With r2SCAN+rVV10 with HSE06 band edges, we obtain for a RuAl(110) contact on SrMg₂Sb₂(0001) (remark: this method failed a lab check: a barrier's change between two metals on one substrate) an electron barrier of 0.54 eV and a hole barrier of 0.75 eV.

With r2SCAN+rVV10 with HSE06 band edges, we obtain for a Ti₃AlN(111) contact on La₂GeI₂(0001) (remark: this method failed a lab check: a barrier's change between two metals on one substrate) an electron barrier of -0.11 eV and a hole barrier of 0.74 eV.

With r2SCAN+rVV10 with HSE06 band edges, we obtain for a tetragonal YSi₂(001) contact on YPtSb(110) (remark: this method failed a lab check: a barrier's change between two metals on one substrate) an electron barrier of 0.64 eV and a hole barrier of 0.00 eV.

With r2SCAN with HSE06 band edges, we obtain for Ni2Si on Si(111), with segregated In (remark: this method failed its lab check) an electron barrier of 0.32 eV and a hole barrier of 0.80 eV.

With r2SCAN+rVV10 with HSE06 band edges, we obtain for an YPt₂(110) contact on rhombohedral LaAlO₃(101̄4) (remark: this method failed a lab check: a barrier's change between two metals on one substrate) an electron barrier of 2.22 eV and a hole barrier of 3.03 eV.

Calculations on the CdS(0001)/V₃Pd interface with r2SCAN with HSE06 band edges (remark: this method failed its lab check) yield an electron barrier of -0.36 eV and a hole barrier of 2.52 eV.

With r2SCAN+rVV10 with HSE06 band edges, we obtain for a Nb(110) contact on YAlO₃(001) (remark: this method failed a lab check: a barrier's change between two metals on one substrate) an electron barrier of 2.69 eV and a hole barrier of 4.66 eV.

With r2SCAN+rVV10 with HSE06 band edges, we obtain for Rh(001) on CaO(001) (rock salt structure) an electron barrier of 2.72 eV.

With r2SCAN with HSE06 band edges, we obtain for the GaAs(100)/TaRh₃ interface (remark: this method failed its lab check) an electron barrier of 0.57 eV and a hole barrier of 0.66 eV.

Calculations on the AlN(101̄0)/ScP interface with r2SCAN with HSE06 band edges (remark: this method failed its lab check) yield an electron barrier of 1.61 eV and a hole barrier of 4.00 eV.

With r2SCAN with HSE06 band edges, we obtain for the ZnO(0001̄)/Pt₇Cu interface (remark: this method failed its lab check) an electron barrier of 0.46 eV and a hole barrier of 2.04 eV.

With r2SCAN with HSE06 band edges, we obtain for the SiGe(100)/Sb interface an electron barrier of 0.54 eV and a hole barrier of 0.50 eV.

Calculations on the GaN(0001̄)/YCu₂ interface with r2SCAN with HSE06 band edges (remark: this method failed its lab check) yield an electron barrier of 0.83 eV and a hole barrier of 2.33 eV.

With r2SCAN+rVV10 with HSE06 band edges, we obtain for a NbAs₂(201̄) contact on InGaP₂(100) [zincblende (110)] (remark: this method failed a lab check: a barrier's change between two metals on one substrate) an electron barrier of 0.62 eV and a hole barrier of 1.16 eV.

With r2SCAN+rVV10 with HSE06 band edges, we obtain for P4/nmm CuMnAs(001) on P-4m2 Si3Ge(110) [diamond structure (100)] (remark: this method failed a lab check: a barrier's change between two metals on one substrate) an electron barrier of 0.62 eV and a hole barrier of 0.21 eV.

Calculations on the BAs(001)/FeB₄ interface with r2SCAN with HSE06 band edges (remark: this method failed its lab check) yield an electron barrier of 1.17 eV and a hole barrier of 0.59 eV.